DFT results

crystal & symmetry & method & result \\
\hline
Au5Ge2As3 & P-1, no. 2 & r²SCAN+rVV10 & heat of formation -0.06 eV atom⁻¹ \\
GaNi3FeGe3 & Pm, no. 6 & PBEsol & maximum local magnetic moment 0.91 μ_B; Js 0.00 T; abs((N_↑ − N_↓)/(N_↑ + N_↓)) at EF 0.00 %; energy change from FM to the most stable non-FM ordering -5 meV per magnetic atom \\